Computed values

HSE06+D3(BJ) gives a sheet of InGaSe2 (two layers, turned 180°, Se over Se) (remark: doubtful) a VBM depth below vacuum of 6.0 eV.
DFT-PBEsol predicts that HfZr2N in Cmc2_1 has an average volume per atom of 17 Å³ per atom.